r2SCAN run on Ru₂GaAl in Fm3̄m, no. 225, ruthenium-99 Mössbauer spectra finished: isomer shift against Ru metal (Ru) = -0.49 mm/s, quadrupole coupling (Ru) = 0.00 mm/s
r2SCAN run on LaRuSn₂ in Cmcm, no. 63, ruthenium-99 Mössbauer spectra finished: isomer shift against Ru metal (Ru) = -0.48 mm/s, quadrupole coupling (Ru) = -0.37 mm/s, field gradient Vzz (Ru) = -4.76 ×10²¹ V/m², field gradient's asymmetry (Ru) = 0.86
r2SCAN run on Hf2RuZn in P4/mmm, 99Ru Mössbauer spectrum finished: isomer shift against Ru metal (Ru) = 0.08 mm/s, quadrupole coupling (Ru) = 0.13 mm/s, field gradient Vzz (Ru) = 1.70 ×10²¹ V/m², field gradient's asymmetry (Ru) = 0.00
r2SCAN run on Nb₆CrRu in I4/mmm, no. 139, ruthenium-99 Mössbauer spectra finished: isomer shift against Ru metal (Ru) = 0.14 mm/s, quadrupole coupling (Ru) = -0.18 mm/s, field gradient Vzz (Ru) = -2.31 ×10²¹ V/m², field gradient's asymmetry (Ru) = 0.00
r2SCAN run on RuAl₃ in Cmcm, no. 63, ruthenium-99 Mössbauer spectra finished: isomer shift against Ru metal (Ru) = -0.30 mm/s, quadrupole coupling (Ru) = -0.49 mm/s, field gradient Vzz (Ru) = -6.38 ×10²¹ V/m², field gradient's asymmetry (Ru) = 0.61
r2SCAN run on Ni₂RuRh in I4̄m2, no. 119, ruthenium-99 Mössbauer spectra finished: isomer shift against Ru metal (Ru) = -0.03 mm/s, quadrupole coupling (Ru) = 0.07 mm/s, field gradient Vzz (Ru) = 0.92 ×10²¹ V/m², field gradient's asymmetry (Ru) = 0.00
r2SCAN run on MgRu₂Si in Fm3̄m, no. 225, ruthenium-99 Mössbauer spectra finished: isomer shift against Ru metal (Ru) = -0.47 mm/s, quadrupole coupling (Ru) = 0.00 mm/s
r2SCAN run on RuPtGa₂ in P4/mmm, no. 123, ruthenium-99 Mössbauer spectra finished: isomer shift against Ru metal (Ru) = -0.73 mm/s, quadrupole coupling (Ru) = 0.25 mm/s, field gradient Vzz (Ru) = 3.28 ×10²¹ V/m², field gradient's asymmetry (Ru) = 0.00
r2SCAN run on BaNiRuP₂ in I4̄m2, no. 119, ruthenium-99 Mössbauer spectra finished: isomer shift against Ru metal (Ru) = -0.27 mm/s, quadrupole coupling (Ru) = -0.06 mm/s, field gradient Vzz (Ru) = -0.73 ×10²¹ V/m², field gradient's asymmetry (Ru) = 0.00
r2SCAN run on Sc₂RuAg in Fm3̄m, no. 225, ruthenium-99 Mössbauer spectra finished: isomer shift against Ru metal (Ru) = 0.06 mm/s, quadrupole coupling (Ru) = 0.00 mm/s
r2SCAN run on Zr3Ru2Ag in P4/mmm, 99Ru Mössbauer spectrum finished: isomer shift against Ru metal (Ru) = 0.01 mm/s, quadrupole coupling (Ru) = -0.06 mm/s, field gradient Vzz (Ru) = -0.74 ×10²¹ V/m², field gradient's asymmetry (Ru) = 0.00
r2SCAN run on CaRuO₄ in P1̄, no. 2, ruthenium-99 Mössbauer spectra finished: isomer shift against Ru metal (Ru) = 0.40 mm/s, quadrupole coupling (Ru) = 0.76 mm/s, field gradient Vzz (Ru) = 9.86 ×10²¹ V/m², field gradient's asymmetry (Ru) = 0.84
r2SCAN run on CaMoRuP2 in I-4m2, 99Ru Mössbauer spectrum finished: isomer shift against Ru metal (Ru) = -0.46 mm/s, quadrupole coupling (Ru) = 0.67 mm/s, field gradient Vzz (Ru) = 8.70 ×10²¹ V/m², field gradient's asymmetry (Ru) = 0.00